{"formula": "reaction 3 Ir(acac)(CO)2(g) + SiHCl3(g) + H2(g) → Ir3Si(s) + 3 CH3C(O)CHCCH2(g) + 3/2 CO2(g) + 9/2 CO(g) + 3 HCl(g) + 3/2 H2O(g)", "case": "acac: acetylacetonate", "xc": "ωB97M(2) with measured sublimation enthalpies and rev-vdW-DF2's formation energy of the solid", "remark": "the same calculation in ωB97M-V missed its lab check", "ΔH_298K for the reaction [eV]": 9.15}
{"formula": "reaction Ru(EtCp)(dmpd)* → Ru(cyclo[C(CHCH3)CHCHCHCH])(dmpd)* + H* on Ru(0001) precovered with 5.0 O per nm²", "case": "1.59 nm² cell, dmpd: 2,4-dimethylpentadienyl", "xc": "r²SCAN+rVV10//rev-vdW-DF2", "remark": "the same calculation in rev-vdW-DF2 missed its lab check on clean surfaces' barriers; the barrier may be too high, as the path starts above the reactants' lowest state; any barrier to entering the layer is left out", "transition-state energy referenced to the vapour-phase reactant [eV]": -1.16}